Relaxed structures from a DFT study of As on Ga's site near the interface of HfO2 on GaAs(110)

They can include metastable forms and reference structures, such as a clean host or a free molecule. Learned potentials proposed many of the starting structures, and made any amorphous part.

A periodic cell (As49Ga47H4Hf39O78, charge -2), relaxed in r2SCAN:
217
Lattice="11.3358 0 0 0 12.0234 0 -0.0142 0.5917 27.5038" pbc="T T T"
Ga 8.259 2.317 0.127
As 1.234 0.125 0.302
As 6.894 4.404 0.284
Ga 2.829 2.067 0.442
As 1.311 4.066 0.428
Ga 8.709 10.402 0.492
Ga 8.526 6.175 0.634
As 7.383 8.328 0.631
Ga 2.661 10.173 0.559
As 1.284 8.106 0.723
Ga 2.626 6.056 0.807
Ga 5.921 0.236 2.092
As 4.503 10.28 2.077
As 9.799 2.217 2.205
Ga 11.287 0.237 2.388
As 4.299 2.115 2.409
Ga 5.616 4.199 2.411
Ga 11.312 4.109 2.499
As 4.282 6.238 2.542
Ga 5.713 8.229 2.468
As 9.955 6.157 2.572
As 9.965 10.221 2.555
Ga 11.316 8.188 2.82
As 7.055 0.163 4.323
Ga 8.489 2.154 4.319
As 3.375 10.907 4.306
As 1.284 0.355 4.408
Ga 2.903 2.138 4.44
As 7.046 4.147 4.419
As 1.499 4.2 4.415
Ga 8.45 6.151 4.51
Ga 2.73 6.326 4.518
As 7.08 8.2 4.502
Ga 8.488 10.227 4.502
As 1.553 8.451 4.61
As 9.899 2.174 6.36
Ga 0.013 4.16 6.371
Ga 5.637 4.153 6.447
Ga 0.009 8.111 6.436
Ga 5.648 12.145 6.35
Ga 11.295 0.154 6.45
As 4.259 2.131 6.471
As 9.889 6.136 6.493
As 4.247 6.17 6.477
Ga 5.674 8.159 6.521
As 9.923 10.145 6.498
As 4.306 10.147 6.593
Ga 8.499 2.183 8.377
As 1.443 4.172 8.381
As 7.121 12.189 8.36
Ga 2.826 2.144 8.458
As 7.048 4.166 8.465
Ga 8.496 6.142 8.493
Ga 2.851 6.185 8.495
As 1.396 8.15 8.499
As 7.11 8.169 8.505
Ga 2.809 10.16 8.495
Ga 8.527 10.179 8.499
As 1.395 12.173 8.479
Ga 5.669 12.163 10.319
As 9.976 2.198 10.355
Ga 0.073 4.182 10.38
Ga 5.599 4.152 10.446
As 4.219 2.124 10.488
As 9.933 6.147 10.482
As 4.244 6.192 10.539
Ga 0.047 8.122 10.528
Ga 5.638 8.216 10.461
As 9.991 10.143 10.516
As 4.184 10.196 10.514
Ga 0.017 12.192 10.532
As 7.263 12.171 12.21
Ga 8.489 2.262 12.26
As 1.528 4.155 12.355
As 7.017 4.177 12.444
Ga 8.378 6.196 12.369
As 7.019 8.217 12.473
Ga 8.564 10.113 12.495
Ga 2.745 10.193 12.53
Ga 2.907 2.106 12.587
As 1.449 8.103 12.586
As 1.36 12.214 12.649
Ga 2.969 6.136 12.666
Ga 5.673 12.09 13.942
As 10.006 2.32 14.226
Ga 11.32 4.479 14.163
As 9.668 6.228 14.424
Ga 11.173 8.186 14.422
Ga 5.695 4.152 14.529
Ga 5.657 8.241 14.53
As 4.155 10.221 14.455
As 4.341 2.053 14.579
Ga 11.131 12.213 14.627
As 9.788 10.184 14.694
As 4.303 6.176 14.78
H 8.961 2.361 15.321
O 1.151 5.034 15.451
O 6.51 11.691 15.6
H 6.599 8.473 15.755
O 7.032 4.127 15.961
O 0.407 8.017 16.328
O 0.088 0.722 16.522
Hf 4.376 11.945 16.622
Hf 8.335 5.619 16.735
Hf 1.567 6.26 16.825
O 8.666 7.916 17.217
O 9.079 3.832 17.312
Hf 10.246 9.084 17.326
O 6.538 6.311 17.428
Hf 7.239 11.621 17.39
O 3.088 1.205 17.48
O 5.865 1.207 17.473
O 2.741 10.768 17.488
Hf 10.4 2.341 17.638
Hf 6.931 2.878 17.623
O 3.236 7.506 17.629
O 8.539 1.325 17.701
O 2.892 4.934 17.722
O 5.097 3.794 17.842
O 5.386 10.526 17.781
O 8.99 10.678 17.825
Hf 4.641 5.962 17.999
O 0.245 5.55 18.061
Hf 1.303 12.202 18.064
O 1.087 2.488 18.202
Hf 3.218 3.037 18.387
Hf 3.715 9.309 18.477
O 8.723 5.969 18.742
O 0.085 10.435 18.672
Hf 7.424 7.587 18.923
O 10.82 0.953 19.136
O 10.632 7.96 19.058
O 5.283 7.777 19.219
O 7.252 11.815 19.498
Hf 10.552 5.958 19.648
Hf 9.326 11.723 19.61
O 7.165 3.242 19.657
O 10.428 3.484 19.679
O 2.161 9.083 19.859
O 7.695 9.296 19.873
O 1.939 0.693 19.987
O 4.358 2.157 20.035
O 4.938 5.245 19.968
O 2.267 3.762 20.058
O 4.212 10.383 20.216
Hf 0.727 2.431 20.439
Hf 0.171 9.173 20.373
Hf 6.286 10.494 20.655
O 7.255 6.842 20.823
Hf 8.786 3.417 20.932
O 8.936 1.274 20.973
Hf 5.54 3.468 20.971
O 0.677 6.408 21.042
O 10.14 10.623 21.086
Hf 3.5 0.608 21.24
O 9.412 5.309 21.227
Hf 5.266 6.8 21.265
O 3.294 7.078 21.43
Hf 2.267 5.185 21.563
O 5.428 12.116 21.62
O 10.053 8.061 21.686
Hf 3.134 9.175 21.741
O 5.301 8.835 21.865
O 0.173 1.298 22.083
O 0.89 3.717 22.109
O 7.229 4.357 22.12
O 4.12 4.31 22.238
O 1.147 8.936 22.23
O 7.546 10.874 22.337
O 2.905 1.89 22.573
Hf 8.181 6.288 22.584
O 3.05 11.074 22.557
O 5.933 2.332 22.696
O 9.341 3.011 22.846
Hf 9.207 9.591 22.753
Hf 9.677 0.907 22.866
Hf 0.211 7.271 23.08
O 5.878 6.521 23.177
O 7.743 8.288 23.335
O 1.793 5.909 23.383
Hf 6.266 12.294 23.411
O 10.003 6.067 23.604
Hf 0.944 2.443 23.752
O 10.034 11.16 23.801
Hf 5.792 8.657 23.913
O 3.537 8.802 23.917
O 7.924 1.162 24.033
Hf 4.24 3.065 23.962
Hf 7.631 3.21 24.024
O 10.261 8.613 24.19
O 5.533 10.617 24.279
O 4.6 0.982 24.488
O 7.819 5.364 24.484
Hf 3.407 11.418 24.545
O 10.712 1.468 24.611
O 1.721 12.481 24.653
O 2.437 3.237 24.821
O 4.026 5.054 24.798
O 0.199 4.238 24.878
O 5.941 3.544 25.007
Hf 5.837 5.694 25.232
O 0.888 7.291 25.163
Hf 2.05 5.27 25.304
O 0.96 9.898 25.308
Hf 9.843 5.12 25.378
Hf 11.313 11.694 25.416
O 5.686 7.637 25.562
Hf 2.551 8.555 25.668
O 8.845 3.413 25.754
Hf 10.738 8.603 26.114
O 3.41 10.336 26.256
O 3.123 6.788 26.414
O 9.769 6.802 26.56
O 10.029 10.46 26.594
H 3.853 2.619 26.769
H 6.449 8.89 26.956
As 7.131 0.767 27.417

A periodic cell (As49Ga47H4Hf39O78, charge -2), relaxed in r2SCAN:
217
Lattice="11.3358 0 0 0 12.0234 0 -0.0142 0.5917 27.5038" pbc="T T T"
Ga 8.222 2.319 0.141
As 1.295 0.101 0.253
As 6.899 4.425 0.273
Ga 2.847 2.072 0.422
As 1.312 4.059 0.426
Ga 8.724 10.415 0.484
Ga 8.531 6.197 0.636
As 7.395 8.351 0.613
Ga 2.788 10.192 0.61
As 1.329 8.128 0.722
Ga 2.619 6.045 0.818
Ga 5.858 0.119 2.11
As 9.765 2.209 2.156
Ga 0.021 0.271 2.315
As 4.343 2.114 2.371
Ga 5.642 4.198 2.404
Ga 5.69 8.337 2.416
Ga 11.308 4.08 2.491
As 4.341 6.263 2.485
As 4.313 10.292 2.45
As 9.97 6.163 2.578
As 9.985 10.281 2.556
Ga 11.281 8.236 2.716
As 7.07 0.177 4.311
As 0.808 1.083 4.406
Ga 2.921 2.195 4.364
Ga 8.552 2.158 4.375
As 7.066 4.134 4.406
As 1.494 4.248 4.417
As 7.086 8.2 4.446
Ga 8.442 6.153 4.5
Ga 2.879 6.252 4.479
Ga 8.484 10.229 4.497
As 1.397 8.183 4.673
As 2.299 10.453 5.004
Ga 0.484 11.621 6.323
Ga 5.657 12.147 6.33
As 9.96 1.996 6.387
As 4.247 2.13 6.435
Ga 11.286 4.046 6.36
Ga 5.658 4.139 6.43
As 9.861 6.063 6.493
As 4.271 6.165 6.495
Ga 5.683 8.164 6.453
As 9.905 10.111 6.5
Ga 11.226 8.06 6.582
As 4.23 10.136 6.553
Ga 8.474 2.212 8.286
Ga 2.825 2.136 8.445
As 1.424 4.151 8.357
As 7.072 12.18 8.358
As 7.006 4.165 8.488
Ga 8.447 6.142 8.479
Ga 2.829 6.158 8.495
As 1.417 8.155 8.524
As 7.077 8.191 8.484
Ga 8.511 10.193 8.505
As 1.435 12.148 8.533
Ga 2.86 10.166 8.574
As 9.929 2.182 10.322
Ga 5.654 12.164 10.337
Ga 0.045 4.156 10.353
As 4.207 2.125 10.484
Ga 5.575 4.158 10.465
As 9.911 6.138 10.46
As 4.22 6.191 10.544
Ga 0.033 8.111 10.535
Ga 5.642 8.194 10.474
As 9.981 10.14 10.515
Ga 11.329 12.2 10.534
As 4.214 10.175 10.576
As 7.261 12.168 12.212
Ga 8.488 2.258 12.255
As 1.499 4.148 12.34
As 7.01 4.169 12.45
Ga 8.381 6.181 12.37
As 7.026 8.199 12.476
Ga 8.557 10.107 12.496
Ga 2.722 10.189 12.55
Ga 2.889 2.108 12.582
As 1.429 8.098 12.594
Ga 2.943 6.127 12.666
As 1.343 12.212 12.65
Ga 5.664 12.084 13.941
As 9.997 2.316 14.229
Ga 11.313 4.471 14.166
As 9.663 6.22 14.426
Ga 11.157 8.184 14.429
Ga 5.687 4.145 14.532
Ga 5.646 8.227 14.524
As 4.149 10.212 14.462
As 4.329 2.047 14.574
Ga 11.123 12.21 14.633
As 9.774 10.183 14.697
As 4.287 6.167 14.774
H 8.948 2.36 15.32
O 1.151 5.03 15.447
O 6.501 11.688 15.6
H 6.59 8.457 15.748
O 7.025 4.125 15.963
O 0.402 8.014 16.328
O 0.084 0.717 16.526
Hf 4.373 11.941 16.626
Hf 8.33 5.616 16.739
Hf 1.566 6.255 16.824
O 8.661 7.91 17.22
O 9.072 3.827 17.314
Hf 10.242 9.08 17.332
O 6.534 6.307 17.43
Hf 7.238 11.618 17.389
O 3.085 1.201 17.482
O 5.862 1.204 17.474
O 2.739 10.764 17.492
Hf 10.397 2.336 17.64
Hf 6.929 2.876 17.626
O 3.234 7.502 17.631
O 8.535 1.321 17.701
O 2.889 4.93 17.723
O 5.094 3.791 17.845
O 5.385 10.523 17.782
O 8.989 10.676 17.828
Hf 4.639 5.957 18.005
O 0.24 5.547 18.057
Hf 1.3 12.197 18.069
O 1.083 2.484 18.204
Hf 3.215 3.034 18.389
Hf 3.713 9.303 18.481
O 8.72 5.963 18.746
O 0.086 10.428 18.674
Hf 7.421 7.583 18.929
O 10.815 0.949 19.139
O 10.626 7.955 19.061
O 5.281 7.772 19.222
O 7.25 11.812 19.497
Hf 10.551 5.95 19.649
Hf 9.321 11.719 19.616
O 7.163 3.238 19.66
O 10.423 3.482 19.68
O 2.161 9.078 19.862
O 7.693 9.294 19.871
O 1.937 0.69 19.99
O 4.355 2.157 20.036
O 4.938 5.243 19.97
O 2.264 3.761 20.059
O 4.213 10.375 20.218
Hf 0.724 2.429 20.44
Hf 0.17 9.165 20.377
Hf 6.285 10.49 20.656
O 7.256 6.842 20.829
Hf 8.784 3.416 20.938
O 8.933 1.271 20.979
Hf 5.538 3.466 20.974
O 0.677 6.41 21.039
O 10.139 10.616 21.086
Hf 3.497 0.609 21.245
O 9.415 5.307 21.234
Hf 5.265 6.794 21.272
O 3.294 7.077 21.437
Hf 2.263 5.184 21.565
O 5.429 12.118 21.615
O 10.053 8.058 21.695
Hf 3.135 9.174 21.745
O 5.303 8.832 21.869
O 0.169 1.298 22.083
O 0.882 3.719 22.108
O 7.227 4.357 22.122
O 4.121 4.315 22.24
O 1.148 8.935 22.232
O 7.545 10.87 22.337
O 2.902 1.9 22.568
Hf 8.185 6.287 22.59
O 3.058 11.073 22.56
O 5.928 2.332 22.7
Hf 9.209 9.591 22.758
Hf 9.675 0.906 22.874
O 9.337 3.01 22.852
Hf 0.213 7.27 23.087
O 5.881 6.522 23.183
O 7.749 8.287 23.347
O 1.787 5.904 23.384
Hf 6.263 12.295 23.409
O 10.003 6.07 23.619
Hf 0.941 2.444 23.75
O 10.038 11.159 23.801
Hf 5.797 8.659 23.915
O 3.541 8.809 23.922
O 7.92 1.159 24.037
Hf 4.235 3.066 23.966
Hf 7.627 3.209 24.032
O 10.272 8.618 24.197
O 5.535 10.618 24.277
O 4.594 0.978 24.484
O 7.818 5.362 24.488
O 10.716 1.466 24.615
Hf 3.411 11.405 24.555
O 1.73 12.481 24.629
O 2.43 3.24 24.818
O 4.021 5.058 24.795
O 0.191 4.239 24.885
O 5.935 3.548 25.01
Hf 5.83 5.699 25.231
O 0.903 7.295 25.168
Hf 2.046 5.273 25.31
O 0.994 9.9 25.305
Hf 9.835 5.113 25.391
Hf 0 11.692 25.411
O 5.668 7.641 25.564
Hf 2.578 8.558 25.683
O 8.83 3.403 25.761
Hf 10.761 8.601 26.114
O 3.459 10.326 26.277
O 3.124 6.78 26.425
O 9.78 6.807 26.567
O 10.058 10.46 26.597
H 3.875 2.676 26.748
H 6.502 8.923 26.906
As 7.093 0.743 27.437

A periodic cell (As49Ga47H4Hf39O78, charge -1, net moment 1 μB), relaxed in r2SCAN:
217
Lattice="11.3358 0 0 0 12.0234 0 -0.0142 0.5917 27.5038" pbc="T T T"
Ga 8.291 2.304 0.124
As 1.196 0.147 0.316
As 6.945 4.396 0.299
Ga 2.828 2.051 0.446
As 1.329 4.058 0.44
Ga 8.7 10.384 0.506
Ga 2.623 10.211 0.591
Ga 8.595 6.15 0.655
As 1.28 8.113 0.721
As 7.456 8.268 0.694
Ga 2.618 6.064 0.798
As 4.835 10.218 1.415
Ga 5.884 0.238 2.15
As 9.833 2.208 2.236
As 4.297 2.122 2.425
Ga 5.652 4.185 2.404
Ga 0.035 0.268 2.471
Ga 0.009 4.086 2.501
As 4.313 6.223 2.508
Ga 5.662 8.278 2.525
As 10.006 6.143 2.615
As 9.977 10.278 2.581
Ga 11.279 8.235 2.73
As 7.065 0.168 4.341
Ga 8.502 2.167 4.321
As 3.248 9.819 4.278
As 1.481 0.101 4.435
Ga 2.889 2.08 4.449
As 1.491 4.108 4.442
As 7.066 4.158 4.426
Ga 2.867 6.137 4.504
Ga 8.465 6.165 4.512
As 7.087 8.207 4.513
Ga 8.494 10.223 4.511
As 1.467 8.142 4.638
Ga 5.669 0.149 6.358
Ga 0.037 0.208 6.404
As 9.909 2.179 6.358
Ga 0.021 4.161 6.403
As 4.266 2.146 6.476
Ga 5.678 4.149 6.454
As 4.288 6.166 6.507
As 9.924 6.168 6.485
Ga 5.7 8.174 6.523
As 4.252 10.145 6.515
As 9.94 10.22 6.502
Ga 11.311 8.197 6.581
Ga 8.498 2.169 8.363
As 1.452 4.175 8.396
As 7.096 12.164 8.366
As 1.383 0.184 8.49
Ga 2.843 2.15 8.473
As 7.078 4.166 8.47
Ga 2.864 6.177 8.506
Ga 8.512 6.161 8.488
As 1.433 8.166 8.544
As 7.118 8.184 8.513
Ga 2.791 10.211 8.493
Ga 8.546 10.184 8.512
As 9.962 2.194 10.349
Ga 5.666 12.184 10.345
Ga 0.062 4.183 10.381
As 4.231 2.148 10.494
Ga 5.619 4.172 10.454
As 4.253 6.203 10.54
As 9.932 6.156 10.48
Ga 5.645 8.227 10.473
As 4.194 10.21 10.491
As 9.993 10.155 10.527
Ga 0.045 8.132 10.557
Ga 0.016 12.205 10.55
As 7.268 12.182 12.215
Ga 8.487 2.275 12.264
As 1.517 4.163 12.35
Ga 8.379 6.208 12.376
As 7.02 4.189 12.451
As 7.02 8.227 12.478
Ga 8.563 10.122 12.508
Ga 2.737 10.207 12.515
Ga 2.905 2.125 12.592
As 1.452 8.112 12.593
Ga 2.965 6.14 12.667
As 1.361 12.228 12.651
Ga 5.667 12.103 13.943
As 10.006 2.335 14.218
Ga 11.317 4.494 14.165
As 9.666 6.24 14.424
Ga 11.17 8.198 14.431
As 4.151 10.23 14.432
Ga 5.687 4.162 14.535
Ga 5.644 8.248 14.53
As 4.336 2.064 14.577
Ga 11.121 12.228 14.636
As 9.786 10.195 14.691
As 4.294 6.183 14.77
H 8.958 2.384 15.31
O 1.159 5.059 15.435
O 6.496 11.696 15.597
H 6.588 8.481 15.751
O 7.021 4.134 15.958
O 0.396 8.029 16.326
O 0.075 0.731 16.52
Hf 4.36 11.947 16.624
Hf 8.322 5.63 16.742
Hf 1.555 6.267 16.834
O 8.652 7.916 17.217
O 9.059 3.836 17.315
Hf 10.232 9.085 17.337
O 6.521 6.314 17.428
Hf 7.225 11.627 17.39
O 3.074 1.208 17.476
O 5.847 1.211 17.47
O 2.726 10.77 17.483
Hf 6.916 2.883 17.623
O 3.223 7.509 17.628
O 8.522 1.329 17.697
Hf 10.384 2.35 17.651
O 2.876 4.939 17.726
O 5.081 3.799 17.84
O 5.368 10.528 17.772
O 8.974 10.679 17.821
O 0.216 5.547 18.046
Hf 4.628 5.963 18.012
Hf 1.288 12.206 18.066
O 1.073 2.488 18.203
Hf 3.203 3.039 18.389
Hf 3.699 9.311 18.481
O 8.706 5.974 18.744
O 0.065 10.44 18.676
Hf 7.405 7.592 18.93
O 10.804 0.954 19.137
O 10.625 7.96 19.058
O 5.267 7.779 19.221
O 7.236 11.813 19.496
Hf 10.539 5.956 19.646
Hf 9.311 11.721 19.611
O 7.147 3.241 19.657
O 10.414 3.483 19.679
O 2.145 9.088 19.861
O 7.686 9.298 19.882
O 1.924 0.695 19.987
O 4.341 2.158 20.037
O 4.924 5.244 19.973
O 2.251 3.762 20.06
O 4.198 10.389 20.217
Hf 0.713 2.43 20.445
Hf 0.155 9.177 20.38
Hf 6.272 10.495 20.662
O 7.236 6.84 20.823
Hf 8.77 3.417 20.932
O 8.923 1.273 20.972
Hf 5.525 3.467 20.974
O 0.66 6.399 21.044
O 10.125 10.627 21.091
Hf 3.488 0.601 21.238
O 9.394 5.309 21.22
Hf 5.25 6.798 21.276
O 3.277 7.075 21.419
Hf 2.255 5.183 21.565
O 5.417 12.123 21.623
O 10.039 8.063 21.685
Hf 3.12 9.171 21.742
O 5.286 8.834 21.865
O 0.163 1.295 22.089
O 0.888 3.709 22.119
O 7.214 4.36 22.12
O 4.109 4.312 22.245
O 1.131 8.934 22.235
O 7.531 10.879 22.341
O 2.908 1.875 22.589
Hf 8.168 6.286 22.581
O 3.036 11.069 22.562
O 5.93 2.336 22.705
O 9.325 3.01 22.844
Hf 9.183 9.59 22.751
Hf 9.665 0.905 22.866
Hf 0.192 7.266 23.077
O 5.859 6.517 23.189
O 7.716 8.287 23.322
O 1.784 5.913 23.385
Hf 6.257 12.298 23.415
O 9.994 6.05 23.589
Hf 0.939 2.434 23.762
O 10.017 11.156 23.805
Hf 5.771 8.659 23.921
O 3.527 8.759 23.9
O 7.914 1.16 24.042
Hf 4.236 3.074 23.972
Hf 7.616 3.208 24.022
O 10.207 8.593 24.197
O 5.504 10.622 24.275
O 4.61 1.005 24.513
O 7.813 5.362 24.483
Hf 3.398 11.458 24.539
O 10.693 1.47 24.611
O 1.693 12.485 24.665
O 2.434 3.238 24.831
O 4.019 5.064 24.816
O 0.199 4.23 24.885
O 5.935 3.554 25.019
Hf 5.837 5.703 25.232
O 0.853 7.286 25.16
Hf 2.04 5.276 25.302
O 0.889 9.877 25.304
Hf 9.838 5.107 25.364
Hf 11.281 11.696 25.421
O 5.693 7.642 25.576
Hf 2.51 8.568 25.625
O 8.84 3.405 25.756
Hf 10.696 8.603 26.108
O 3.304 10.355 26.207
O 3.093 6.816 26.417
O 9.799 6.755 26.575
O 10.009 10.471 26.609
H 3.866 2.615 26.79
H 6.56 8.794 26.993
As 7.136 0.783 27.48

A periodic cell (As49Ga47H4Hf39O78), relaxed in r2SCAN:
217
Lattice="11.3358 0 0 0 12.0234 0 -0.0142 0.5917 27.5038" pbc="T T T"
Ga 8.261 2.292 0.095
As 1.267 0.114 0.307
As 6.909 4.377 0.284
Ga 2.839 2.061 0.438
As 1.329 4.052 0.433
Ga 2.712 10.176 0.545
Ga 8.723 10.386 0.479
Ga 8.53 6.153 0.617
As 7.397 8.311 0.623
As 1.317 8.111 0.73
Ga 2.628 6.045 0.798
Ga 5.929 0.237 2.116
As 9.825 2.182 2.211
As 4.486 10.294 2.165
Ga 0.019 0.225 2.397
As 4.317 2.121 2.408
Ga 5.657 4.193 2.41
Ga 5.738 8.256 2.446
Ga 11.319 4.086 2.465
As 4.322 6.237 2.502
As 9.954 6.133 2.566
As 9.968 10.248 2.568
Ga 11.257 8.193 2.702
As 7.076 0.172 4.33
Ga 8.512 2.161 4.314
Ga 2.939 2.151 4.444
As 1.472 4.136 4.415
As 7.07 4.149 4.423
As 2.857 10.195 4.384
As 1.371 0.265 4.473
Ga 2.858 6.17 4.495
Ga 8.462 6.157 4.505
As 7.092 8.203 4.484
Ga 8.49 10.223 4.509
As 1.356 8.109 4.646
Ga 5.686 0.181 6.359
As 9.903 2.181 6.361
Ga 0.021 4.162 6.404
Ga 11.316 0.186 6.502
As 4.266 2.163 6.486
Ga 5.678 4.166 6.452
As 9.882 6.136 6.498
As 4.268 6.175 6.498
Ga 5.666 8.188 6.473
As 4.251 10.205 6.522
As 9.919 10.189 6.507
Ga 11.265 8.146 6.605
Ga 8.491 2.181 8.376
As 1.444 4.181 8.394
As 7.096 12.178 8.371
Ga 2.833 2.161 8.485
As 7.053 4.165 8.478
Ga 2.854 6.183 8.513
Ga 8.469 6.162 8.493
As 1.421 8.167 8.539
As 7.074 8.196 8.481
Ga 2.793 10.204 8.504
Ga 8.52 10.183 8.517
As 1.389 12.205 8.516
Ga 5.656 12.184 10.349
As 9.958 2.201 10.35
Ga 0.049 4.194 10.382
As 4.216 2.144 10.501
Ga 5.6 4.166 10.465
As 4.243 6.203 10.54
As 9.914 6.165 10.469
Ga 5.63 8.227 10.467
As 4.183 10.21 10.502
As 9.979 10.155 10.523
Ga 0.034 8.135 10.559
Ga 0 12.206 10.568
As 7.261 12.183 12.212
Ga 8.479 2.276 12.266
As 1.507 4.167 12.346
Ga 8.369 6.209 12.374
As 7.013 4.19 12.45
As 7.011 8.227 12.465
Ga 8.553 10.121 12.509
Ga 2.724 10.206 12.526
Ga 2.889 2.126 12.601
As 1.442 8.112 12.59
Ga 2.954 6.14 12.669
As 1.349 12.227 12.659
Ga 5.66 12.104 13.941
As 9.998 2.334 14.217
Ga 11.307 4.493 14.162
As 9.66 6.241 14.417
Ga 11.163 8.197 14.428
As 4.149 10.229 14.433
Ga 5.683 4.162 14.537
Ga 5.64 8.245 14.521
As 4.33 2.066 14.578
Ga 11.108 12.225 14.639
As 9.774 10.192 14.689
As 4.288 6.184 14.765
H 8.944 2.391 15.301
O 1.151 5.053 15.432
O 6.491 11.693 15.595
H 6.596 8.474 15.734
O 7.022 4.134 15.955
O 0.401 8.025 16.319
O 0.081 0.728 16.517
Hf 4.371 11.942 16.625
Hf 8.327 5.627 16.737
Hf 1.565 6.263 16.824
O 8.661 7.911 17.213
O 9.067 3.834 17.308
Hf 10.241 9.08 17.333
O 6.529 6.314 17.428
Hf 7.239 11.627 17.382
O 3.084 1.203 17.476
O 5.858 1.209 17.469
O 2.736 10.766 17.483
Hf 10.393 2.347 17.645
Hf 6.928 2.88 17.619
O 3.236 7.504 17.628
O 8.533 1.326 17.689
O 2.889 4.932 17.711
O 5.094 3.796 17.848
O 5.381 10.525 17.778
O 8.986 10.676 17.817
O 0.236 5.547 18.048
Hf 4.638 5.958 18.009
Hf 1.298 12.204 18.062
O 1.084 2.482 18.201
Hf 3.213 3.036 18.382
Hf 3.709 9.308 18.476
O 8.718 5.969 18.743
O 0.075 10.436 18.676
Hf 7.422 7.589 18.926
O 10.813 0.952 19.134
O 10.632 7.957 19.056
O 5.28 7.777 19.228
O 7.253 11.813 19.49
Hf 10.55 5.951 19.642
Hf 9.326 11.713 19.607
O 7.163 3.237 19.655
O 10.425 3.48 19.675
O 2.158 9.081 19.859
O 7.701 9.296 19.879
O 1.934 0.688 19.987
O 4.35 2.153 20.037
O 4.926 5.243 19.976
O 2.261 3.761 20.053
O 4.206 10.385 20.216
Hf 0.725 2.425 20.437
Hf 0.169 9.172 20.373
Hf 6.283 10.494 20.645
O 7.255 6.838 20.824
Hf 8.784 3.41 20.928
O 8.936 1.268 20.975
Hf 5.536 3.464 20.963
O 0.675 6.4 21.042
O 10.139 10.621 21.09
Hf 3.498 0.598 21.236
O 9.413 5.301 21.226
Hf 5.265 6.804 21.263
O 3.293 7.076 21.437
Hf 2.271 5.178 21.556
O 5.431 12.118 21.614
O 10.052 8.055 21.686
Hf 3.132 9.172 21.736
O 5.3 8.836 21.869
O 0.174 1.292 22.087
O 0.898 3.709 22.114
O 7.227 4.352 22.117
O 4.117 4.295 22.24
O 1.146 8.934 22.233
O 7.545 10.868 22.336
O 2.907 1.875 22.584
Hf 8.186 6.279 22.576
O 3.059 11.068 22.566
O 5.943 2.328 22.703
Hf 9.204 9.588 22.745
Hf 9.677 0.905 22.865
O 9.337 3.005 22.85
Hf 0.212 7.262 23.065
O 5.878 6.515 23.181
O 7.747 8.28 23.336
O 1.793 5.904 23.381
Hf 6.272 12.286 23.403
O 10.006 6.062 23.604
Hf 0.953 2.431 23.749
O 10.04 11.153 23.804
Hf 5.805 8.658 23.909
O 3.543 8.795 23.918
O 7.924 1.153 24.044
Hf 4.239 3.057 23.959
Hf 7.613 3.2 24.005
O 10.256 8.607 24.191
O 5.539 10.613 24.288
O 4.609 0.977 24.494
O 7.823 5.346 24.479
Hf 3.422 11.415 24.545
O 10.72 1.461 24.616
O 1.726 12.464 24.67
O 2.441 3.226 24.835
O 4.021 5.056 24.788
O 0.202 4.23 24.886
O 5.935 3.544 25.013
Hf 5.833 5.696 25.202
O 0.891 7.284 25.167
Hf 2.048 5.262 25.289
O 0.966 9.882 25.323
Hf 9.838 5.103 25.365
Hf 11.313 11.683 25.401
O 5.691 7.635 25.564
Hf 2.564 8.546 25.646
O 8.84 3.395 25.768
Hf 10.747 8.586 26.093
O 3.424 10.32 26.268
O 3.12 6.783 26.424
O 9.774 6.78 26.567
O 10.036 10.446 26.607
H 3.885 2.631 26.791
H 6.469 8.876 26.942
As 7.116 0.74 27.443
